Calculated properties

CuRhAl₂ in P4/mmm / PET-OMat-S (machine-learned potential) (remark: doubtful: the cell and its end members may not have kept one structure) / mixing enthalpy with respect to Pm3̄m RhAl and Pm3̄m CuAl -13.15 meV per atom